DFT results

Within r2SCAN-D4/SMD//B3LYP-D4, the aqueous cleavage of the Si-N bond of Si(NH2)(OH)2-N(SiH3)2 (a cluster model of silicon nitride) by H2F3⁻ (3 further explicit waters, etchant at 1 mol/L, associative path) (remark: this method missed its lab check; probably overstates the barrier, as another protonated group would leave first; ωB97M-V's Si-N barriers are far below those from measured etch rates) is found to have a Gibbs energy barrier at 25 °C (largest rise from the reactants or any minimum reached first, even off the path) of 28.7 kJ/mol and a log10 of the Eyring rate per bond in s⁻¹ (25 °C, 1 mol/L of etchant) of 7.8. Si–N bond scission by N(CH3)4⁺/OH⁻ in water for the Si(NHSiH3)2(NH2)-NHSiH3 cluster model of silicon nitride (associative mechanism, 3 additional explicit waters, preformed etchant complex at 1 mol/L) was studied in LC-ωPBE-D3(BJ)/SMD//B3LYP-D4 (remark: this method missed its lab check; ωB97M-V's Si-N barriers are far below those from measured etch rates), where its Gibbs energy barrier at 25 °C (largest rise from the reactants or any minimum reached first) equals 47.5 kJ/mol and its log10 of the Eyring rate per bond in s⁻¹ (25 °C, 1 mol/L of preassociated etchant) equals 4.5. Within LC-ωPBE-D3(BJ)/SMD//B3LYP-D4, Si-N bond breaking by H2O in the water-solvated SiF3-N(CH3)SiH3 cluster model of SiCN (associative reaction in pure water with 3 more waters included explicitly, alternative to the lowest route found) (remark: this method missed its lab check; rough, as a constrained structure stands in for a saddle; the vibrations don't confirm a saddle; a structure keeps a stray imaginary mode; ωB97M-V's Si-N barriers are far below those from measured etch rates) is found to have a Gibbs energy barrier at 25 °C (largest rise from the reactants or any minimum reached first) of 41.1 kJ/mol. the cleavage of the Ge–O bond by HF in water for the Ge(OH)-OGeOH cluster model of GeO (associative pathway, 3 additional explicit waters, etchant concentration 1 mol/L) was studied in LC-ωPBE-D3(BJ)/SMD//B3LYP-D4 (remark: this method missed its lab check; rough, as its top isn't a saddle), where its Gibbs energy barrier at 25 °C (largest rise from the reactants or any minimum reached first) equals 25.1 kJ/mol and its log10 of the Eyring rate per bond in s⁻¹ (25 °C, 1 mol/L of etchant) equals 8.4. Within ωB97M-V/C-PCM//B3LYP-D4, attack by two HF(aq) on the SiN_x model cluster Si(OH)2F-NHSiH3 with rupture of the Si–N bond (3 additional explicit water molecules, 1 M preassociated etchant, alternative associative pathway, not the lowest path found) (remark: this method missed its lab check; ωB97M-V's Si-N barriers are far below those from measured etch rates) is found to have a Gibbs energy barrier at 25 °C (largest rise from the reactants or any minimum reached first) of 54.9 kJ/mol. Within PBE0-D3(BJ)/SMD//B3LYP-D4, the wet-etch step in which aqueous OH⁻ and N(CH3)4⁺ together break the Si-Ge bond of the SiGe model SiH(GeH3)(OH)-GeH3 (associative mechanism, 3 additional explicit waters, preformed etchant complex at 1 mol/L) (remark: this method missed its lab check; ωB97M-V's barriers for Ge and SiGe are far above those from measured etch rates) is found to have a Gibbs energy barrier at 25 °C (largest rise from the reactants or any minimum reached first) of 65.0 kJ/mol and a log10 of the Eyring rate per bond in s⁻¹ (25 °C, 1 mol/L of preassociated etchant) of 1.4. Ge-Si bond breaking by H2O in the water-solvated GeH2(SiH3)-SiH3 cluster model of SiGe (no explicit water beyond the model, etchant concentration 1 mol·L⁻¹, direct mechanism, no adduct formed) was studied in ωB97M-V/SMD//B3LYP-D4 (remark: this method missed its lab check; ωB97M-V's barriers for Ge and SiGe are far above those from measured etch rates), where its Gibbs energy barrier at 25 °C (largest rise from the reactants or any minimum reached first) equals 214.6 kJ/mol and its log10 of the Eyring rate per bond in s⁻¹ (25 °C, in pure water) equals -24.8. the aqueous cleavage of the Si-N bond of Si(NHSiH3)2F-NHSiH3 (a cluster model of silicon nitride) by water (helped by HF) (3 further explicit waters, etchant at 1 mol/L, associative path) was studied in PBE0-D3(BJ)/SMD//B3LYP-D4 (remark: this method missed its lab check; another of the molecules may react from a side branch more easily; ωB97M-V's Si-N barriers are far below those from measured etch rates), where its Gibbs energy barrier at 25 °C (largest rise from the reactants or any minimum reached first) equals 56.9 kJ/mol.